First-principles data

[r²SCAN+U] tetragonal BiMg₃₀VO₃₂ in P4/mmm, No. 123: oxygen 2p occupation number per atom = 5.5, oxygen 2p band centre (filled states only, valence band top at zero) = -6.84 eV
[r2SCAN] HfCuAl2 in Cmcm: ε_1 at 633 nm = 0.26, absorptive part ε_2 of the complex permittivity for 633 nm light = 18